At the HSE06 hybrid DFT level, In on Hf's site next to Ta on Hf's site in monoclinic HfO2 (P21/c) (charge -1, spin 1/2, about C1 symmetry, nucleus: Hf with 7 O at 2.05 to 2.25 Å, 3.43 Å from the atom with the most spin) (remark: hardly checked against measurements for such a metal; the isotropic part lacks core polarization) shows a ¹⁷⁷Hf Fermi contact hyperfine interaction of 7.34 MHz and a ¹⁷⁷Hf dipolar HFC A_dip (A∥ = A_iso + 2A_dip) of 0.25 MHz.